Computed values

beta-N4Si3, interstitial hydrogen, N↑ − N↓ equivalent to 0 μB at q = +1 and 1 μB at q = 0, higher-lying local minimum at q = 0; HSE06 hybrid DFT (remark: one charge is never the lowest (negative U)); transition level above valence band (+1/0): 5.27 eV; transition level below conduction band (+1/0): 0.50 eV